First-principles data

At the r2SCAN meta-GGA level, a LiFe₆Ge₄(011̄2) slab (R3̄m, No. 166) (outermost layer half a plane of Li, subsurface Fe) shows a workfunction of 4.16 eV.